Simulation summary

rhombohedral Bi(01-12) deposited on cubic BaSe(100) by r²SCAN+rVV10 (remark: this method failed a lab check: work of separation) -> work of separation 0.483 J/m²
AlAs0.625P0.375/ZnSe0.9375Te0.0625 heterojunction grown on Ge(110) by HSE06+SOC -> hole barrier from the first layer into the second 0.240 eV, calculated first layer's gap 1.99 eV, calculated second layer's gap 2.19 eV
cubic NaCl(100) deposited on stannite-type Ag2ZnSnS4(001) by r²SCAN+rVV10 -> work of separation 0.429 J/m², shortest distance across 2.98 Å, interface dipole -0.475 eV
hexagonal ZnS(10-10) [4H polytype] deposited on orthorhombic BaZnOS(010) by r²SCAN+rVV10 -> work of separation 0.604 J/m², shortest distance across 2.37 Å, interface dipole 0.908 eV
Ti6Ga3C2 (titanium gallium carbide) [P6_3/mcm, no. 193] by r2SCAN meta-GGA -> density 5.34 g/cm³, cohesive energy 5.34 eV/atom, states at Fermi level 0.554 per eV per atom
PtSi/BeTe(001) interface by r²SCAN with HSE06 band edges (remark: this method failed a lab check: a barrier's change between two contacts on one III–V crystal; this method failed a lab check: a barrier's change between two nitrides or other such compounds on Si or Ge) -> electron barrier 2.01 eV, hole barrier 0.395 eV
orthorhombic BaB2Se6(001)/tetragonal BaTiO3(110) by r²SCAN+rVV10 with HSE06 band edges -> valence offset (film less substrate) 1.81 eV, conduction offset (film less substrate) 1.11 eV
Cu3Au-type HfIr3(100) deposited on cubic TaIr3(100), fit 3 by r²SCAN+rVV10 -> work of separation 8.20 J/m², shortest distance across 2.70 Å, contact potential 0.0878 eV
tetragonal MoO2(100) deposited on cubic SrTiO3(100) by r²SCAN+rVV10 -> shortest distance across 1.79 Å, interface dipole 1.25 eV
Im-3m Ta(110) on Fm-3m CaO(100), fit 2 by r²SCAN+rVV10 (remark: this method failed a lab check: work of separation) -> work of separation 1.18 J/m²
tetragonal Mo5Ge3(101) deposited on tetragonal ZnF2(101) by r²SCAN+rVV10 -> shortest distance across 2.19 Å, interface dipole -0.517 eV
monoclinic Ni3Sn4(001) deposited on B1 MgO(100), fit 2 by r²SCAN+rVV10 -> shortest distance across 2.21 Å, interface dipole 1.14 eV
B4C [Cm, no. 8] by HSE06 hybrid DFT -> calculated band gap 3.79 eV [experimental value: B4C (R-3m): band gap = 2.09 eV (optical measurements)]
Fm-3m Cu(110) on Cmcm ZrSi2(010), fit 2 by r²SCAN+rVV10 -> work of separation 3.83 J/m², shortest distance across 2.38 Å, contact potential 1.22 eV
cubic CaO(100)/SiC(110) (F-43m) by r²SCAN+rVV10 with HSE06 band edges -> valence offset (film less substrate) -1.26 eV, conduction offset (film less substrate) 1.83 eV
Ca(111) on Nb-terminated Nb2AlC(0001) by r²SCAN+rVV10 -> work of separation 2.20 J/m², work of adhesion (at most twice the metal's surface energy) 1.12 J/m², contact angle 0 degrees, spacing 2.86 Å